{"compound": "cyclic C(C(C)(CH3))CHCHC(CH)CHCH adsorbed on Ru(10-11)", "method": "rev-vdW-DF2", "remark": "this method missed its lab check", "formation energy (against CH4(g) and H2(g)) [eV]": 7.28}
{"compound": "SiH2CH3 adsorption on Ni-terminated δ-Ni2Si(100), axes ordered b < a < c", "method": "optB88-vdW//rev-vdW-DF2", "remark": "the same calculation in rev-vdW-DF2 missed its lab check", "formation energy (against CH4(g), SiH4(g) and H2(g)) [eV]": -1.53}
{"compound": "atomic H coadsorbed with 4.0 preadsorbed CO per nm² on Rh(111)", "system": "surface cell area 1.01 nm²", "method": "rev-vdW-DF2", "remark": "this method missed its lab check on clean surfaces", "formation energy (against H2(g)) [eV]": -0.50, "change in adsorption energy from the clean surface (positive if weaker) [eV]": 0.02}
{"compound": "H interstitial near the interface of fully strained Al0.25Ga0.75N on GaN(0001)", "system": "5.3 Å into the GaN from interface 1, the Ga face, (0001), of GaN against Al0.25Ga0.75N, bonded to 1 N at charge +1, bonded to 3 Ga at charge -1, Fermi level at the VBM of GaN, against H2 molecules", "method": "DFT-HSE06", "remark": "one site in one model; not checked against measurements", "formation energy (charge +1) [eV]": -0.71, "formation energy (charge 0) [eV]": 3.02, "formation energy (charge -1) [eV]": 5.04}
{"compound": "CHCHCHCHCHO/Cu(111)", "method": "optB88-vdW//rev-vdW-DF2", "remark": "the same calculation in rev-vdW-DF2 missed its lab check", "formation energy (against CH4(g), H2O(g) and H2(g)) [eV]": 6.60}
{"compound": "Cl on O's site in amorphous In-Ga-Zn oxide (In:Ga:Zn = 3:1:1)", "system": "at an O site originally bonded to Zn at 2.07 Å, In at 2.12 Å, In at 2.16 Å, In at 2.22 Å, Fermi level at the conduction band minimum, against ½Cl2 and ½O2", "method": "HSE06 (relaxed in HSE06)", "remark": "a learned potential made the glass; not checked against measurements; one site in one model; the ion has left its site, so it's more like an interstitial near a neutral vacancy", "formation energy (charge -1) [eV]": 4.12}
{"compound": "W((CH3)3CN)(N(CH3)2) adsorbed on Si-terminated tetragonal WSi2(112)", "method": "RPBE//rev-vdW-DF2", "remark": "the same calculation in rev-vdW-DF2 missed its lab check", "formation energy (against W(s), CH4(g), NH3(g) and H2(g)) [eV]": 5.27}
{"compound": "atomic Co adsorbed on Co/Si-terminated CoSi(100) precovered with 9.4 SiCl per nm²", "system": "surface cell area 1.17 nm²", "method": "optB88-vdW//rev-vdW-DF2", "remark": "the same calculation in rev-vdW-DF2 missed its lab check on clean surfaces", "formation energy (against Co(s)) [eV]": -0.46, "change in adsorption energy from the clean surface (positive if weaker) [eV]": -1.54}
{"compound": "an interstitial N2 molecule in amorphous In2O3", "system": "at a site beside a void where it rests at charge 0 as an N2 molecule, with N bonded to no metal, and N bonded to no metal, Fermi level at the conduction band minimum, against N2 gas", "method": "DFT-HSE06", "remark": "a learned potential made the glass; not checked against measurements; without dispersion; one site in one model", "formation energy (charge 0) [eV]": 1.65}
{"compound": "cyclo-C(CH)CCHCHCH adsorbed on the Al/Sc-terminated Al3Sc(111) surface", "method": "r2SCAN+rVV10//rev-vdW-DF2", "remark": "the same calculation in rev-vdW-DF2 missed its lab check", "formation energy (against CH4(g) and H2(g)) [eV]": 7.27}
{"compound": "CH3CNCH3 adsorbed on the Ni/Si-terminated NiSi(111) surface", "method": "r2SCAN+rVV10//rev-vdW-DF2", "remark": "the same calculation in rev-vdW-DF2 missed its lab check", "formation energy (against CH4(g), NH3(g) and H2(g)) [eV]": 2.06}
{"compound": "CH2CCHC on O-precovered Ir(111) (3.9 O/nm²)", "system": "surface cell area 1.03 nm²", "method": "r2SCAN+rVV10//rev-vdW-DF2", "remark": "the same calculation in rev-vdW-DF2 missed its lab check on clean surfaces", "formation energy (against CH4(g) and H2(g)) [eV]": 4.38, "change in adsorption energy from the clean surface (positive if weaker) [eV]": 0.56}
{"compound": "Cl_O defect in a-In-Zn-O (In/Zn = 2/1)", "system": "mean over sites, Fermi level at the conduction band minimum, against ½Cl2 and ½O2", "method": "DFT-r2SCAN", "remark": "a learned potential made the glass; not checked against measurements; some sites trap no further electrons", "formation energy (charge +1) [eV]": 0.75}
{"compound": "SiI on Si-precovered Mo(110) (16.9 Si/nm²)", "system": "surface cell area 1.12 nm²", "method": "RPBE//rev-vdW-DF2", "remark": "the same calculation in rev-vdW-DF2 missed its lab check on clean surfaces; the surface itself rearranges", "formation energy (against SiH4(g), HI(g) and H2(g)) [eV]": -0.71, "change in adsorption energy from the clean surface (positive if weaker) [eV]": 1.37}
{"compound": "N_O defect in a-In-Ga-O (In/Ga = 1/1)", "system": "on a fourfold O site with Ga (1.82, 2.01 Å) and In (2.16, 2.20 Å) neighbors in the pristine host, Fermi energy at the conduction band edge, with respect to ½N2 and ½O2", "method": "DD-PBE0", "remark": "a learned potential made the glass; not checked against measurements, and a related check on crystals missed; a single hole may be bound too weakly; one site in one model", "formation energy (charge 0) [eV]": 4.80}
{"compound": "F on O's site in amorphous InGaZnO4 of low density (5.24 g/cm³)", "system": "at an O site originally bonded to Ga at 1.84 Å, Ga at 1.84 Å, Zn at 2.04 Å, Fermi level at the conduction band minimum, against ½F2 and ½O2", "method": "DD-PBE0", "remark": "a learned potential made the glass; not checked against measurements; one site in one model", "formation energy (charge +1) [eV]": 0.12}